Formula	Symmetry	Functional	Remark	ΔH_f [eV/atom]
InZnAsTe	R3m, no. 160	PET-OMAD-S (machine-learned potential)	-	-0.3
TaMg2N3	Cmc21, no. 36	DFT (LDA)	doubtful: it includes the strain energy of another functional's geometry	-1.3
AlIrOsZr	F-43m, no. 216	vdW-DF	-	-0.8
In2AlGaS2Se2	Pm	PBEsol+D3(BJ)	doubtful: it includes the strain energy of another functional's geometry	-0.6
HfNbCSn	P-6m2, no. 187	rev-vdW-DF2	-	-0.7
CuIr4Ta3	Pmmm, no. 47	PET-MAD-S 1.6 (machine-learned potential)	-	-0.5
HgPb3SeTe3	Amm2, no. 38	SCAN	-	-0.3
NiCoTaHf	Amm2, no. 38	rev-vdW-DF2	-	-0.4
BiCu2LiS4	I-42m, no. 121	hybrid DFT (HSE06)	-	-0.4
SnKAs	P3m1, no. 156	DFT-PBEsol	-	-0.4
CaCu2SiS4	I-42m, no. 121	SCAN	doubtful: it includes the strain energy of another functional's geometry	-1.0
In2YNaCl6	R3, no. 146	r²SCAN+SOC	-	-1.9
HfBiCuS4	Imma, no. 74	DFT-PBEsol	-	-0.9
GaAlFe4Zr4	C2/m, no. 12	SevenNet-l3i5 (machine-learned potential)	-	-0.4
CrCe3N	Pm-3m, no. 221	MACE-MPA-0 (machine-learned potential)	-	-0.4
In2Sr	I41/amd, no. 141	r²SCAN+SOC	-	-0.5
Au4LaCa	Imm2, no. 44	DFT-PBEsol	-	-0.7
PbTl2Br2I2	C2/m, no. 12	DFT-PBEsol	-	-0.9
IrLa2CaBa	P4/mmm, no. 123	optB88-vdW	-	-0.3
AlGaAsSb	Pmc21, no. 26	hybrid DFT (HSE06)	-	-0.4
Ba4N2FCl	R-3m, no. 166	PET-MAD-S 1.6 (machine-learned potential)	-	-1.8
Pd2CaPGe	I4mm, no. 107	DFT-PBEsol	-	-0.8
Pd2SrBaP2	P-3m1, no. 164	hybrid DFT (HSE06)	-	-1.1
CdPb4S3Se2	R3m, no. 160	DFT (r2SCAN)	-	-0.7
Sc2SrBaS6	Cm, no. 8	MACE-MPA-0+D3(BJ) (machine-learned potential)	-	-1.9
ordered Rb2S0.5Te0.5	R-3m, no. 166	DFT (LDA)	doubtful: it includes the strain energy of another functional's geometry	-1.0
PbSn2Pd6Ca3	C2/m, no. 12	DFT (r2SCAN)	-	-0.7
Cd2MgSSe2	P3m1, no. 156	DFT-PBEsol	-	-0.8
In3GaAs3Bi	R3m	DFT (LDA)	doubtful: it includes the strain energy of another functional's geometry	-0.1
Ca2MgPAs	Cmc21	DFT (LDA)	-	-1.1
GaV4GeC2	P-6m2, no. 187	DFT-PBEsol	-	-0.6
V3Nb2HfN6	P312, no. 149	MACE-MPA-0 (machine-learned potential)	-	-1.0